Computed values

bare Al(100), recoil ejection of Al from the surface, kick along the outward normal to the Al atom, which has 8 Al-Al bonds to the surface and is outermost, 1.27 nm² cell at 0 K, one trajectory after a recoil of 4.473 eV; r²SCAN molecular dynamics; normal translational energy E_n of Al at time 83.69 fs: 1.02 eV; normal translational energy E_n of Al at time 105.64 fs: 0.63 eV
bare α-Al2O3(0001), recoil ejection of Al from the surface, kick along the outward normal to the Al atom, which has 3 Al-O bonds to the surface and is outermost, 1.37 nm² cell at 0 K, one trajectory after a recoil of 16.96 eV; r²SCAN molecular dynamics; normal translational energy E_n of Al at time 4.94 fs: 15.75 eV; normal translational energy E_n of Al at time 10.31 fs: 11.73 eV; normal translational energy E_n of Al at time 15.52 fs: 8.61 eV; normal translational energy E_n of Al at time 23.02 fs: 6.09 eV; normal translational energy E_n of Al at time 31.72 fs: 4.49 eV; normal translational energy E_n of Al at time 40.14 fs: 3.36 eV